crystal & symmetry & case & method & BEEF-vdW uncertainty in the adsorption energy of CO [eV] \\
\hline
La$_2$Rh$_3$Ga & R$\bar{3}$m, no. 166 & (0001) surface plane & the study of adsorption in BEEF-vdW (on RPBE's structures) & 0.18 \\
Ta$_2$V$_3$Ge & P6$_3$/mmc, no. 194 & (11$\bar{2}$0) surface plane, slab: large & the study of adsorption in BEEF-vdW (on RPBE's structures) & 0.24 \\
Pt$_3$Ge$_2$ & Cmcm, no. 63 & (110) surface plane & the study of adsorption in BEEF-vdW (on RPBE's structures) & 0.11 \\
Hf$_3$FeGe$_3$ & C2/m, no. 12 & (001) surface plane & the study of adsorption in BEEF-vdW (on RPBE's structures) & 0.20 \\
W & Im$\bar{3}$m, no. 229 & (110) surface plane, slab: large & the study of adsorption in BEEF-vdW (on RPBE's structures) & 0.12 \\
Zr$_4$BN$_2$ & Cmcm, no. 63 & (023) surface plane & the study of adsorption in BEEF-vdW (on RPBE's structures) & 0.26 \\
Zr$_3$Al$_3$C$_5$ & P6$_3$/mmc, no. 194 & (0001) surface plane & the study of adsorption in BEEF-vdW (on RPBE's structures) & 0.23 \\
Sr2Rh3Zn & R-3m & (0001) surface & the study of adsorption in BEEF-vdW (on RPBE's structures) & 0.33 \\
MgZnSn & P6$_3$mc, no. 186 & (10$\bar{1}$2) surface plane, slab: large & the study of adsorption in BEEF-vdW (on RPBE's structures) & 0.13 \\
HoRh6GeSi3 & P-6m2 & (10-11) surface & the study of adsorption in BEEF-vdW (on RPBE's structures) & 0.13 \\
TiPd$_5$ & Cmmm, no. 65 & (131) surface plane, slab: large & the study of adsorption in BEEF-vdW (on RPBE's structures) & 0.21 \\
AlB2-type TiB2 & P6/mmm & (0001) surface, slab: large & the study of adsorption in BEEF-vdW (on RPBE's structures) & 0.26 \\
Ta$_2$V$_3$C$_4$ & C2/m, no. 12 & (31$\bar{2}$) surface plane & the study of adsorption in BEEF-vdW (on RPBE's structures) & 0.28 \\
Y$_2$AgSe & Cmcm, no. 63 & (010) surface plane & the study of adsorption in BEEF-vdW (on RPBE's structures) & 0.17 \\
V$_2$PtC & P6$_3$/mmc, no. 194 & (0001) surface plane & the study of adsorption in BEEF-vdW (on RPBE's structures) & 0.20 \\
AlV$_2$O$_4$ & Fd$\bar{3}$m, no. 227 & (001) surface plane & the study of adsorption in BEEF-vdW (on RPBE's structures) & 0.26 \\
TaIrSi & Pnma & (210) surface & the study of adsorption in BEEF-vdW (on RPBE's structures) & 0.18 \\
Pt$_3$Ge & C2/m, no. 12 & (110) surface plane & the study of adsorption in BEEF-vdW (on RPBE's structures) & 0.18 \\
MgTi$_4$N$_5$ & Immm, no. 71 & (010) surface plane & the study of adsorption in BEEF-vdW (on RPBE's structures) & 0.15 \\
Pt8Ge & I4/mmm & (301) surface & the study of adsorption in BEEF-vdW (on RPBE's structures) & 0.15 \\
Ta$_3$Ru$_5$B$_2$ & P4/mbm, no. 127 & (110) surface plane, slab: large & the study of adsorption in BEEF-vdW (on RPBE's structures) & 0.24 \\
half-Heusler TiRhSb & F-43m & (110) surface & the study of adsorption in BEEF-vdW (on RPBE's structures) & 0.14 \\
V$_2$PdC & P6$_3$/mmc, no. 194 & (0001) surface plane & the study of adsorption in BEEF-vdW (on RPBE's structures) & 0.20 \\